Calculated properties

tetragonal Sc2Rh4ZnGa [No. 123], neutral antisite zinc on the rhodium sublattice (Zn_Rh), 32-atom cell, from the pure elements | rev-vdW-DF2 (remark: doubtful: it includes the strain energy of another functional's geometry) | formation energy: 1.26 eV
tetragonal La6ZnIn (100) [No. 139], 13.2 Å film | r2SCAN | mean distance to the nearest neighbour: 3.327 Å | distance between the film's outermost nuclei: 11.37 Å | shortest distance between two atoms: 3.231 Å
monoclinic Ti4Ir4SiGe3 [No. 6] | PBEsol | volume: 14.8 Å³/atom
trigonal BaRuPtO6 [No. 149] | r2SCAN | calculated band gap: 0.00 eV
rhombohedral MoAgCl6 [No. 148] | r2SCAN | lattice constant a: 6.187 Å | lattice constant c: 17.10 Å
rhombohedral molybdenum diboride | WC | density of states within about 0.4 eV of the Fermi level: 0.294 states/eV per atom
Nb2Co8NiAl [P3m1], Fe substituting for Co (site 4 of 4), 1 in 24 | PBEsol | substitution energy: 0.04 eV
cubic CaYPt2 [No. 225], iridium-on-platinum substitution (Ir_Pt), 1 in 16 | LDA (remark: doubtful: it includes the strain energy of another functional's geometry) | substitution energy: 1.13 eV
tetragonal Pd4CuNiIn6 [No. 139] | HSE06 | calculated band gap: 0.00 eV
PdNi2B [Cmcm] | HSE06 (remark: doubtful: it relaxed to a cell whose proportions differ from the given one's by over 8%) | density of states within about 0.4 eV of the Fermi level: 0.351 states/eV per atom
SrZrGe2O7 [C2], Al substituting for Ge, 1 in 6 | r2SCAN | net spin moment of the cell: 1 μB | largest spin moment on one atom: 0.665 μB
tetragonal KNaMg2Bi2 [No. 99], tellurium-on-bismuth substitution (Te_Bi) (site 1 of 2), 1 in 8 | r2SCAN | substitution energy: -0.18 eV